Computed values

Task: estimate the PBEsol result for tetragonal barium lanthanum zinc oxide (BaLa2ZnO5) (I4/mcm, No. 140).
Answer: theoretical smallest direct gap 3.36 eV